transition-state theory on rev-vdW-DF2//r2SCAN+rVV10 predicts that (cyclopentadienyl)tris(dimethylamido)hafnium adsorbed on a full inhibitor layer of benzotriazole (bound by benzotriazole + OH* → C6H4N3* + H2O; 4.2 per nm²) on amorphous HfO2 with 6.7 OH per 100 Å² of surface (1.19 nm² cell) (remark: not checked against measurements; one patch of a glass that a learned potential made; with estimated vibrations) has an Arrhenius parameter Ea of molecular desorption at 250 °C of 0.72 eV, a log10 of the rate coefficient for molecular desorption in s⁻¹ at 150 °C of 10.6 and a log10 of the rate coefficient for molecular desorption in s⁻¹ at 250 °C of 12.2.